Simulation summary

HfZrGe2 (Pmc21), (010) surface, 16.0 Å film
functional: v2-sregTM
calculated bandgap: 0.00 eV

Fe<sub>3</sub>Pt(1 0 0) slab (#139), 9.1 Å film
functional: HSE06
calculated bandgap: 0.00 eV

Cd<sub>2</sub>OSe(1 0 0) slab (#62), 15.0 Å film
functional: HSE03
calculated bandgap: 0.61 eV

Au<sub>5</sub>Ag<sub>2</sub>Cu (#139)
functional: HISS
calculated bandgap: 0.00 eV